Computed values

At the r2SCAN+SOC level, LaZn3Si (Fmm2) shows an atomic volume of 19 Å3/atom.
At the HSE12s level, NbAu2Zn3 (P4/mmm) shows an atomic volume of 16 Å3/atom.
At the r2SCAN level, trichromium silicide (Fm-3m) (-1.6% [001] uniaxial strain) (remark: doubtful) shows a crystal density of 6.389 g cm⁻³, an average nearest-neighbor distance ⟨dNN⟩ of 2.496 angstrom, a minimum first-shell distance around Si of 2.496 angstrom, a largest Si–ligand distance in the first coordination shell of 2.496 angstrom and a mean transverse strain ε_trans of 0.418 %. Experiment gives unstrained Cr3Si (A15, Pm-3n) a density of 6.52 g/cm³ (pycnometric).
According to r2SCAN+D3(BJ), Bi2Te3-type indium(III) telluride (+4.5% [11-20] uniaxial strain) has a lowest zone-centre optic mode frequency (negative when imaginary) of -49.63 cm^-1.